Within one-shot HSE06 on r2SCAN+rVV10 orbitals and geometries, a free-standing (112) film of 8 cation layers cut from tetragonal (P42/nmc) ZrO2 (indexed on a 3.6 × 3.6 × 5.2 Å cell, bare) (remark: this method missed its lab check; it may have no barrier to the lower form; only metastable; the k-mesh can miss a band edge) is found to have an ionization energy from the bulk VBM averaged over both surfaces of 6.97 eV.

Within r2SCAN+rVV10, a free-standing (010) slab of monoclinic (P21/c) HfO2 with 5 cation layers (before adsorption) (remark: not checked against measurements; it may have no barrier to the lower form; only metastable; the k-mesh can miss a band edge) is found to have an ionisation energy I measured to the upper of the slab's two vacuum levels of 7.81 eV, a lower of the two faces' vacuum levels minus the valence band edge energy of 7.74 eV, an EA (higher-vacuum-level surface) of 4.00 eV, an electron affinity χ at the face with the lower vacuum level of 3.92 eV and a theoretical band gap (counting any surface states) of 3.82 eV.